Computed values

With r²SCAN+rVV10, we obtain for Mg_6 on clean TaC(100) (lowest flat-lying form) a min. d(Mg–Mg), intracluster of 3.12 Å, a shortest distance to a surface C atom of 2.21 Å, a total Bader charge of the cluster of 6.03 e, a Hirshfeld net spin population N↑ − N↓ of the cluster of 0.0 μB and a binding energy of the cluster to the surface, relative to the free cluster in the same frozen geometry (positive if bound) of 10.61 eV.